Simulation summary

Q: What does DFT-r2SCAN give for a Ge$_2$SeTe(010) slab [Cm, no. 8] (10.1 Å thick)?
A: The mean nearest-neighbor separation is 2.570 Å, the height difference between the highest and lowest nuclei in the film is 8.241 Å and the smallest interatomic separation is 2.376 Å.

Task: estimate the revPBE+D3(BJ) result for a (001) film of sodium thallide (approximately 8 Å thick, with Ag on the outermost Na sites).
Answer: computed band gap 0.00 eV

Task: estimate the LAK result for La-site Ca (CaLa) in lanthanum aluminate [Imma, no. 74] (dopant: Ca, 25%).
Answer: computed width of the largest electronic gap close to E$_F$ 4.580 eV and computed occupied-unoccupied gap 0.000 eV
In the lab, undoped LaAlO3 (amorphous) shows a band gap of 5.6 eV.

Q: What does DFT-PBE give for a MoAg(010) slab [P2$_1$/m, no. 11] (10.2 Å thick) (remark: doubtful: it includes the strain energy of another functional's geometry)?
A: The surface energy is 1.71 J m⁻².

Task: estimate the DFT (LDA) result for a Mo$_3$InSe$_3$(0001) slab [P6$_3$/m, no. 176] (11.1 Å thick).
Answer: mean nearest-neighbor separation 2.624 Å, height difference between the highest and lowest nuclei in the film 8.972 Å and smallest interatomic separation 2.452 Å

Q: What does DFT-PBE give for LaAl$_4$ [I4/mmm, no. 139]?
A: The average DOS within approximately ±0.2 eV of the Fermi level is 0.512 states/eV per atom.

Task: estimate the DFT-PBE result for an AuAg$_6$(11-20) slab [R-3, no. 148] (11.4 Å thick).
Answer: computed band gap 0.00 eV

Task: estimate the revPBE result for the (11-20) surface of SnSi2Ge3 [P3m1] (4.1 Å film, hydrogen-capped).
Answer: conduction band minimum below the vacuum level 2.66 eV

Task: estimate the DFT-r2SCAN result for a phenacite-type germanium nitride(0001) slab (4.6 Å thick).
Answer: valence band maximum below the vacuum level 6.31 eV

Q: What does DFT-PBEsol give for a diamond cubic silicon(110) slab (H-terminated 3.8 Å slab)?
A: The surface energy referenced to the bulk and molecular H$_2$ is 0.172 J m⁻².

Task: estimate the MACE-MPA-0 (machine-learned potential) result for CoNiGeSi [Pmn2$_1$, no. 31].
Answer: V/N 12.6 Å³/atom

Q: What does DFT (LDA) give for a ZrSiC$_2$(11-20) slab [R3m, no. 160] (9.9 Å thick)?
A: The valence band maximum below the vacuum level is 3.90 eV.

Task: estimate the DFT-r2SCAN result for a Cd$_2$PCl(11-20) slab [R3m, no. 160] (8.6 Å thick).
Answer: mean nearest-neighbor separation 2.500 Å, height difference between the highest and lowest nuclei in the film 7.400 Å and smallest interatomic separation 2.418 Å

Q: What does DFT-PBEsol give for BaSrNF [R3m, no. 160]?
A: The bulk modulus is 55 GPa.

Q: What does DFT-PBEsol give for Cu3In2AlO6 [C2/m]?
A: The V/N is 12.4 Å³/atom.

Task: estimate the DFT-r2SCAN result for the (100) surface of Sc3InN4 [I4/mmm] (4.5 Å film).
Answer: mean nearest-neighbor separation 2.170 Å, height difference between the highest and lowest nuclei in the film 2.499 Å and smallest interatomic separation 2.122 Å

Q: What does DFT-PBEsol give for the (100) surface of monoclinic InGaO3 [C2/m] (19.1 Å film)?
A: The mean nearest-neighbor separation is 1.906 Å, the height difference between the highest and lowest nuclei in the film is 17.01 Å and the smallest interatomic separation is 1.824 Å.

Q: What does DFT-PBE give for the neutral Cl self-interstitial ($\mathrm{Cl_{i}}$) in Rb$_2$SnBr$_3$Cl$_3$ [Fmm2, no. 42] (supercell size: 36 atoms, reference: pure elements)?
A: The defect formation energy is 1.50 eV.

Q: What does DFT-PBEsol give for Mg2Sc2AlGaO8 [Pm]?
A: The V/N is 11.0 Å³/atom.

Q: What does HSE06@PBE give for a sheet of r-BN [R3m] (2 layers) (remark: doubtful)?
A: The valence band maximum below the vacuum level is 6.67 eV.

Task: estimate the DFT-PBEsol result for N-site S (SN) (5-fold site) in Ta$_4$N$_5$ [I4/m, no. 87] (1 out of 20).
Answer: a-axis length 6.852 Å, lattice parameter c 4.311 Å, mean dopant–neighbour distance over the 5 closest atoms 2.428 Å and relative variation of the volume per atom 2.116 %

Q: What does RPBE give for a SnGeO$_4$(010) slab [Cmmm, no. 65] (9.8 Å thick)?
A: The valence band maximum below the vacuum level is 6.98 eV.

Task: estimate the HSE06@PBE result for Mo$_3$S$_5$Se [Cm, no. 8].
Answer: computed smallest direct gap 1.962 eV

Task: estimate the HSE06@PBE result for a neutral Se vacancy (site 1 of 3) in In2Ga2SSe3 [P3m1] (under +1% of biaxial strain in the (0001) plane (on the ordered crystal's own axes), 32-atom cell).
Answer: computed width of the largest electronic gap close to E$_F$ 0.850 eV and computed occupied-unoccupied gap 0.850 eV